{"compound": "ZrSnPt2Se8", "space_group": "C2/m", "method": "HSE06", "calculated band gap [eV]": 1.1}
{"compound": "Pt2SiSn", "space_group": "Fdd2, orthorhombic", "system": "lattice parameters set to Pt2GeSn values", "method": "HSE06", "density of states within about 0.4 eV of the Fermi level [states/eV per atom]": 0.310}
{"compound": "Hg6Pd", "space_group": "R-3m, rhombohedral", "method": "r2SCAN", "volume [Å³/atom]": 29}
{"compound": "SnGeTe2", "space_group": "P4/mmm, tetragonal", "method": "r2SCAN", "lattice constant a [Å]": 4.371, "lattice constant c [Å]": 6.181, "density [g/cm³]": 6.278, "mean distance to the nearest neighbour [Å]": 3.090}
{"compound": "RhSr3C3P2N", "space_group": "Pm, monoclinic", "method": "HSE06", "calculated band gap [eV]": 0.5}
{"compound": "Cu2Pt6Ca3Ba", "space_group": "R3m, rhombohedral", "method": "r2SCAN+rVV10", "volume [Å³/atom]": 18}
{"compound": "Pd2Si5GeP4", "space_group": "P1, triclinic", "system": "-1.5% uniaxial strain parallel to [010]", "method": "PBEsol", "volume [Å³/atom]": 17}
{"compound": "Au3Ge", "space_group": "P6_3/mmc, hexagonal", "method": "r2SCAN", "formation energy [eV/atom]": 0.1}
{"compound": "Ni7LaO12", "space_group": "Im-3, cubic", "system": "P = 3 GPa", "method": "r2SCAN", "density of states within about 0.4 eV of the Fermi level [states/eV per atom]": 0.265, "spin polarisation near the Fermi level [%]": 14.01, "largest spin moment on one atom [μB]": 0.962}
{"compound": "Bi3In2Sb", "space_group": "P-6m2, hexagonal", "method": "PBEsol", "calculated band gap [eV]": 0.0}
{"compound": "Ni7Pt", "space_group": "P-6m2, hexagonal", "method": "LDA", "orbital moment of the most magnetic element [μB]": 0.037, "Poisson's ratio (Hill average)": 0.346, "longitudinal speed of sound in a polycrystal [km/s]": 5.657, "transverse speed of sound in a polycrystal [km/s]": 2.748, "elastic Debye temperature [K]": 416.5}
{"compound": "Bi2CuNaO2Se2", "space_group": "P-4m2, tetragonal", "method": "LAK", "calculated band gap [eV]": 0.8}
{"compound": "Cd5S4Se", "space_group": "R3m, rhombohedral", "system": "+0.5% (0001) biaxial strain", "method": "LDA", "calculated band gap [eV]": 0.4}
{"compound": "CoIrSc2", "space_group": "P4/mmm, tetragonal", "method": "revTPSS", "density of states within about 0.2 eV of the Fermi level [states/eV per atom]": 0.356, "mean Fermi velocity [10⁵ m/s]": 5.720, "spin polarisation near the Fermi level [%]": 36.83, "largest spin moment on one atom [μB]": 0.746}
{"compound": "YAuO2", "space_group": "P63/mmc", "method": "PBEsol", "remark": "without LO-TO splitting", "highest zone-center phonon frequency [cm-1]": 684}
{"compound": "CuPd6", "space_group": "R-3, rhombohedral", "method": "PET-MAD-S 1.6 (machine-learned potential)", "formation energy [eV/atom]": 0.0}
{"compound": "YCaSeS", "space_group": "P4mm, tetragonal", "method": "r2SCAN+SOC", "density of states within about 0.2 eV of the Fermi level [states/eV per atom]": 0.271}
{"compound": "SnAu4K4Si", "space_group": "C2, monoclinic", "method": "r2SCAN", "density of states within about 0.2 eV of the Fermi level [states/eV per atom]": 0.228}
{"compound": "SbGaS3", "space_group": "R3m, rhombohedral", "method": "LDA", "calculated smallest direct gap [eV]": 0.800}
{"compound": "Zn2CuGe", "space_group": "P6_3/mmc, hexagonal", "method": "rMS-RPBEl", "density of states within about 0.2 eV of the Fermi level [states/eV per atom]": 0.330}
{"compound": "Te2O3F2", "space_group": "P-1, triclinic", "system": "+1.2% uniaxial strain parallel to [100]", "method": "HSE06+D3(BJ)", "onset of strong absorption (10 per μm) [eV]": 4.968, "reflectance at 589 nm [%]": 11.64, "refractive index at 589 nm": 2.036, "extinction coefficient at 589 nm": 0.000, "refractive index at 193 nm": 2.185, "extinction coefficient at 193 nm": 1.125}
{"compound": "Hg5CdS2Te4", "space_group": "P3m1, trigonal", "method": "SG4", "volume [Å³/atom]": 31}
{"compound": "HgZn4Te5", "space_group": "R3m", "method": "r2SCAN", "hole mass (harmonic mean over directions) [m_e]": 0.236}
{"compound": "SnPd4Sb", "space_group": "P4mm, tetragonal", "method": "PBEsol", "lowest optical phonon at the zone centre (negative if imaginary) [cm⁻¹]": 53.03}